Task: estimate the PBEsol on HSE06 geometries result for Cl on C's site next to vanadium (V, which isn't a vacancy) on Si's site in 4H-SiC in P63mc (4H polytype, charge +1, spin 3/2, on the quasi-cubic site of C and the quasi-cubic site of Si, about Cs symmetry, nucleus: Cl with 3 Si at 2.24 to 2.55 Å and 1 V at 2.35 Å, part of the defect, 2.35 Å from the atom with the most spin).
Answer: quadrupolar coupling constant CQ of chlorine-35 14.0 MHz and atomic spin population (Voronoi partitioning) 0.076 electrons